Simulation summary

- MoTi5N6 (space group C2/m), isolated P impurity: r2SCAN dissolution energy of phosphorus 2.73 eV, heat of solution of phosphorus at its solubility limit 4.15 eV, misfit volume of P 11.9 Å³
- ordered Hf0.75Ti0.25N (space group R-3m), isolated P impurity: r2SCAN dissolution energy of phosphorus 0.43 eV, heat of solution of phosphorus at its solubility limit 2.38 eV, misfit volume of P 12.1 Å³
- Co2N (space group Pnnm), isolated P impurity: r2SCAN dissolution energy of phosphorus 0.07 eV, heat of solution of phosphorus at its solubility limit 1.44 eV, misfit volume of P 9.7 Å³
- rock-salt ZrC (space group Fm-3m), isolated P impurity: r2SCAN dissolution energy of phosphorus -1.37 eV, heat of solution of phosphorus at its solubility limit 1.03 eV, misfit volume of P 10.6 Å³
- AlCo28 (space group I-43m), isolated P impurity: r2SCAN dissolution energy of phosphorus -0.64 eV, heat of solution of phosphorus at its solubility limit 0.72 eV, misfit volume of P -0.5 Å³
- C40 TiSi2 (space group P6222), dilute P solute: r2SCAN dissolution energy of phosphorus -0.72 eV, heat of solution of phosphorus at its solubility limit 0.31 eV, misfit volume of P -1.7 Å³
- AlTa3C2 MAX phase, isolated P impurity: r2SCAN dissolution energy of phosphorus 0.68 eV, heat of solution of phosphorus at its solubility limit 2.01 eV, misfit volume of P -3.7 Å³
- CoMnGe4 (space group I4/m), isolated P impurity: r2SCAN dissolution energy of phosphorus -0.01 eV, heat of solution of phosphorus at its solubility limit 1.19 eV, misfit volume of P -2.8 Å³
- Hf2ScN2 (space group Immm), isolated P impurity: r2SCAN dissolution energy of phosphorus -1.36 eV, heat of solution of phosphorus at its solubility limit 1.79 eV, misfit volume of P 13.1 Å³
- GaV3C (space group Cmcm), isolated P impurity: r2SCAN dissolution energy of phosphorus -2.23 eV, heat of solution of phosphorus at its solubility limit 0.23 eV, misfit volume of P -4.4 Å³
- ordered TiGe0.5Si0.5 (space group P2_1/m), isolated P impurity: r2SCAN dissolution energy of phosphorus -0.78 eV, heat of solution of phosphorus at its solubility limit 0.52 eV, misfit volume of P -2.2 Å³
- RuLaSi3 (space group I4mm), isolated P impurity: PBEsol dissolution energy of phosphorus -1.01 eV, heat of solution of phosphorus at its solubility limit 0.44 eV, misfit volume of P -1.0 Å³, enthalpy of solution at saturation relative to that from the pure element 1.45 eV
- Ir3B2 (space group Fdd2), dilute P solute: r2SCAN dissolution energy of phosphorus -0.66 eV, heat of solution of phosphorus at its solubility limit 0.77 eV, misfit volume of P 6.8 Å³
- Ti3B4 (space group Immm), dilute P solute: PBEsol dissolution energy of phosphorus -1.97 eV, heat of solution of phosphorus at its solubility limit 1.26 eV, misfit volume of P 5.5 Å³
- CuSi (space group Immm), isolated P impurity: r2SCAN dissolution energy of phosphorus 0.04 eV, heat of solution of phosphorus at its solubility limit 0.55 eV, misfit volume of P 0.0 Å³
- Ta5HfC5 (space group C2/m), isolated P impurity: r2SCAN dissolution energy of phosphorus 0.99 eV, heat of solution of phosphorus at its solubility limit 2.41 eV, misfit volume of P 9.0 Å³
- Zr5ScN6 (space group C2/m), isolated P impurity: r2SCAN dissolution energy of phosphorus -0.36 eV, heat of solution of phosphorus at its solubility limit 2.52 eV, misfit volume of P 12.6 Å³
- θ-TaN (space group P-6m2), isolated P impurity: r2SCAN dissolution energy of phosphorus 1.00 eV, heat of solution of phosphorus at its solubility limit 2.62 eV, misfit volume of P 10.3 Å³